DFT results

r²SCAN+rVV10 predicts that MgCdZn2O4 [Pmm2] has a lowest zone-center optical phonon frequency (negative if imaginary) of 71.75 cm⁻¹.
BEEF-vdW predicts that the Sr-Co-In compound SrCo2In2 [I4/mmm] has a lowest zone-center optical phonon frequency (negative if imaginary) of 97.35 cm⁻¹.
r2SCAN predicts that Sn2CN4 [Aea2] has a lowest zone-center optical phonon frequency (negative if imaginary) of 39.10 cm⁻¹, an orientationally averaged electronic relative permittivity ε_r,∞ of 4.056 and a directionally averaged long-wavelength refractive index of 2.014.
PBEsol gives orthorhombic tridymite (silicon(IV) oxide) [C2221] (biaxial ε_∥ = -2%, (100) plane) a lowest zone-center optical phonon frequency (negative if imaginary) of 46.85 cm⁻¹.
PBEsol gives the Co-Al compound CoAl2 [Cmcm] a lowest zone-center optical phonon frequency (negative if imaginary) of 150.0 cm⁻¹.
PBEsol gives the Ti-Cu compound Ti3Cu2 [I4/mmm] (using the Zr3Cu2 cell parameters) a lowest zone-center optical phonon frequency (negative if imaginary) of 108.8 cm⁻¹.
r2SCAN predicts that Pb2Mg2SeTe3 [P-4m2] has a lowest zone-center optical phonon frequency (negative if imaginary) of -27.34 cm⁻¹.
r2SCAN predicts that the beryllium magnesium cadmium telluride BeMgCd2Te4 [P-42m] (biaxial ε_∥ = +1.6%, (001) plane) has a lowest zone-center optical phonon frequency (negative if imaginary) of 40.06 cm⁻¹, an orientationally averaged electronic relative permittivity ε_r,∞ of 6.728 and a directionally averaged long-wavelength refractive index of 2.594.